Simulation summary

| Formula | Method | Mean atomic volume [Å³ per atom] |
|---|---|---|
| D019 TiAl3 | BEEF-vdW | 16 |